First-principles data

* RuCu₇ (P4/mmm): PBEsol C33 211.0 GPa, C44 96.18 GPa, VRH Poisson's ratio 0.369, longitudinal wave velocity of the polycrystalline aggregate 5.120 km s⁻¹, polycrystalline transverse sound velocity 2.335 km s⁻¹, Debye temperature derived from elastic moduli 345.5 K
* HfRuRh₂B (P4/mmm): PBEsol C33 484.7 GPa, C44 116.2 GPa, ħω_p (directional average) 3.624 eV, basal-plane Drude plasma energy ħω_p 3.198 eV, free-carrier plasma energy in the c direction 4.354 eV, direction-averaged resistivity scaling figure of merit (ρ_0λ) 13.19 10⁻¹⁶ Ω m²
* Ti₃VC₂As₂ (P3m1): PBEsol C33 321.2 GPa, C44 169.7 GPa, VRH Poisson's ratio 0.294, longitudinal wave velocity of the polycrystalline aggregate 7.144 km s⁻¹, polycrystalline transverse sound velocity 3.860 km s⁻¹, Debye temperature derived from elastic moduli 552.2 K
* TiNbCAs (P6̄m2): PBEsol C33 353.7 GPa, C44 186.8 GPa, VRH Poisson's ratio 0.240, longitudinal wave velocity of the polycrystalline aggregate 7.330 km s⁻¹, polycrystalline transverse sound velocity 4.284 km s⁻¹, Debye temperature derived from elastic moduli 595.1 K
* TaW₂Ti₂ (I4/mmm): PBEsol C33 244.3 GPa, C44 42.45 GPa, ħω_p (directional average) 5.543 eV, basal-plane Drude plasma energy ħω_p 6.130 eV, free-carrier plasma energy in the c direction 4.126 eV, direction-averaged resistivity scaling figure of merit (ρ_0λ) 6.505 10⁻¹⁶ Ω m²
* Cu₂ZrBi₂ (P3̄m1): SOGGA11 (remark: doubtful: it relaxed to a cell whose proportions differ from the given one's by over 8%) C33 65.77 GPa, C44 21.79 GPa, VRH Poisson's ratio 0.371, longitudinal wave velocity of the polycrystalline aggregate 3.182 km s⁻¹, polycrystalline transverse sound velocity 1.440 km s⁻¹, Debye temperature derived from elastic moduli 170.3 K
* TaNi₂Al₃ (P4/mmm): GAM C33 206.9 GPa, C44 142.5 GPa, VRH Poisson's ratio 0.252, longitudinal wave velocity of the polycrystalline aggregate 6.066 km s⁻¹, polycrystalline transverse sound velocity 3.493 km s⁻¹, Debye temperature derived from elastic moduli 485.3 K
* B₂PAs (I4̄2d): PBEsol C33 310.1 GPa, C44 168.2 GPa, VRH Poisson's ratio 0.144, hardness (Vickers, empirical estimate) 21.89 GPa, longitudinal wave velocity of the polycrystalline aggregate 9.084 km s⁻¹, polycrystalline transverse sound velocity 5.859 km s⁻¹
* Nb₃ReS₈ (R3m): rVV10 C33 57.97 GPa, C44 12.80 GPa, VRH Poisson's ratio 0.247
* YIr2GeP (I4mm): PBEsol C33 297.7 GPa, C44 72.13 GPa, ħω_p (directional average) 4.332 eV, basal-plane Drude plasma energy ħω_p 3.670 eV, free-carrier plasma energy in the c direction 5.419 eV, direction-averaged resistivity scaling figure of merit (ρ_0λ) 16.20 10⁻¹⁶ Ω m²
* YZr₂Al (P4/mmm): HSE06 C33 116.3 GPa, C44 50.86 GPa, VRH Poisson's ratio 0.257, longitudinal wave velocity of the polycrystalline aggregate 5.085 km s⁻¹, polycrystalline transverse sound velocity 2.910 km s⁻¹, Debye temperature derived from elastic moduli 340.4 K
* IrPtGe₄ (P4/mmm): PBEsol C33 176.8 GPa, C44 32.38 GPa, VRH Poisson's ratio 0.407, longitudinal wave velocity of the polycrystalline aggregate 4.170 km s⁻¹, polycrystalline transverse sound velocity 1.654 km s⁻¹, Debye temperature derived from elastic moduli 215.1 K
* La₃PdAl₃Si₂ (P6̄2m): PBEsol C33 156.6 GPa, C44 76.14 GPa, VRH Poisson's ratio 0.270, longitudinal wave velocity of the polycrystalline aggregate 4.990 km s⁻¹, polycrystalline transverse sound velocity 2.801 km s⁻¹, Debye temperature derived from elastic moduli 333.8 K
* BaCa₂LaAu (P4/mmm): PBEsol C33 69.30 GPa, C44 11.80 GPa, ħω_p (directional average) 2.529 eV, basal-plane Drude plasma energy ħω_p 2.323 eV, free-carrier plasma energy in the c direction 2.897 eV, direction-averaged resistivity scaling figure of merit (ρ_0λ) 24.19 10⁻¹⁶ Ω m²
* KAgSnF₆ (P312): PBEsol C33 19.68 GPa, C44 10.17 GPa, VRH Poisson's ratio 0.339, longitudinal wave velocity of the polycrystalline aggregate 2.960 km s⁻¹, polycrystalline transverse sound velocity 1.460 km s⁻¹, Debye temperature derived from elastic moduli 185.1 K
* Zr₂VMo₃N₆ (P312): PBEsol C33 764.6 GPa, C44 244.1 GPa, VRH Poisson's ratio 0.240, longitudinal wave velocity of the polycrystalline aggregate 8.517 km s⁻¹, polycrystalline transverse sound velocity 4.984 km s⁻¹, Debye temperature derived from elastic moduli 756.9 K
* CsSnO₆I (P312): PBEsol C33 47.93 GPa, C44 11.71 GPa, VRH Poisson's ratio 0.310, longitudinal wave velocity of the polycrystalline aggregate 4.036 km s⁻¹, polycrystalline transverse sound velocity 2.119 km s⁻¹, Debye temperature derived from elastic moduli 267.6 K
* LiSr₂NS (P4/mmm): PBEsol C33 110.8 GPa, C44 26.88 GPa, VRH Poisson's ratio 0.215, longitudinal wave velocity of the polycrystalline aggregate 5.429 km s⁻¹, polycrystalline transverse sound velocity 3.273 km s⁻¹, Debye temperature derived from elastic moduli 396.2 K
* Ta₄AlGe (I422): HSE06 C33 352.6 GPa, C44 167.2 GPa, VRH Poisson's ratio 0.259, longitudinal wave velocity of the polycrystalline aggregate 5.217 km s⁻¹, polycrystalline transverse sound velocity 2.975 km s⁻¹, Debye temperature derived from elastic moduli 384.1 K
* MgYLu2O (P4/mmm): PBEsol C33 149.9 GPa, C44 55.65 GPa, ħω_p (directional average) 3.159 eV, basal-plane Drude plasma energy ħω_p 3.124 eV, free-carrier plasma energy in the c direction 3.229 eV, direction-averaged resistivity scaling figure of merit (ρ_0λ) 21.02 10⁻¹⁶ Ω m²
* Sc₃Te₂Se (P3̄m1): LDA C33 112.4 GPa, C44 64.80 GPa, VRH Poisson's ratio 0.287, longitudinal wave velocity of the polycrystalline aggregate 4.811 km s⁻¹, polycrystalline transverse sound velocity 2.631 km s⁻¹, Debye temperature derived from elastic moduli 310.8 K
* LaRu₂GeP (I4mm): PBEsol C33 169.2 GPa, C44 86.66 GPa, VRH Poisson's ratio 0.245, longitudinal wave velocity of the polycrystalline aggregate 5.466 km s⁻¹, polycrystalline transverse sound velocity 3.177 km s⁻¹, Debye temperature derived from elastic moduli 405.1 K
* CaInGeH (P3m1): PBEsol C33 56.69 GPa, C44 30.26 GPa, VRH Poisson's ratio 0.226, longitudinal wave velocity of the polycrystalline aggregate 4.308 km s⁻¹, polycrystalline transverse sound velocity 2.562 km s⁻¹, Debye temperature derived from elastic moduli 313.6 K
* lithium indium ditelluride (P3̄m1): GAM C33 37.81 GPa, C44 3.11 GPa, VRH Poisson's ratio 0.396, longitudinal wave velocity of the polycrystalline aggregate 2.452 km s⁻¹, polycrystalline transverse sound velocity 1.017 km s⁻¹, Debye temperature derived from elastic moduli 110.0 K